We ran DFT-r2SCAN on Cu₃Ir₈Li₄Sb₄Sc₃Sn₆Zr₇(102) surface (Pm) (remark: may be polar) and found that its surface energy is 1.60 J/m².

We ran r2SCAN+U+rVV10 on Cr₃Fe₂O₁₂(001) surface (P2₁/c) and found that its surface energy is 0.46 J/m².